DFT results

VASP (HSE06 single points, Freysoldt) run on four-coordinate vacancy with one Y neighbor in the polar phase of HfO2 at a relative chemical potential Δμ(O) of −2 eV finished: trap depth E_t for the first electron = 2.32 eV, optical depth of the first trapped electron = 3.64 eV, U_eff = 0.378 eV
HSE run on complex of a 4-fold coordinated vacancy with neighboring Sc and Mg atoms in Y2O3 for Δμ(O) = −2 eV finished: trap depth E_t for the first electron = 1.82 eV, U_eff = 0.879 eV, binding energy = 1.89 eV